Simulation summary

r2SCAN gives the (10-11) twin boundary in WC-type MoP a nearest-neighbor Mo-Mo distance (shortest) of 3.02 angstrom, a closest Mo-P approach of 2.43 angstrom and a nearest-neighbor P-P distance (shortest) of 2.65 angstrom. r2SCAN gives the (413) twin boundary in C11b MoSi2 a nearest-neighbor Mo-Mo distance (shortest) of 2.99 angstrom, a closest Mo-Si approach of 2.46 angstrom and a nearest-neighbor Si-Si distance (shortest) of 2.34 angstrom. r2SCAN predicts that the Σ5 (430)/(100)[001] asymmetric tilt grain boundary in bcc Mo has a nearest-neighbor Mo-Mo distance (shortest) of 2.46 angstrom. rev-vdW-DF2 gives tetragonal Mo5Si3 (space group I4/mcm) a nearest-neighbor Mo-Mo distance of 2.452 angstrom, a d_min(Mo-Si) of 2.533 angstrom and a nearest-neighbor Si-Si distance of 2.452 angstrom.